DFT results

ordered Sn₀.₆Ge₀.₄Se₂ (P3̄m1), gallium at the tin position (site 2 of 2), 1 of 9 replaced by MACE-MPA-0 (machine-learned potential) (remark: doubtful: it includes the strain energy of another functional's geometry) => substitution energy 0.46 eV
Ta₂MoPd (P4/mmm), vanadium at the molybdenum position, 1 of 8 replaced by PET-OMat-S (machine-learned potential) => substitution energy 0.22 eV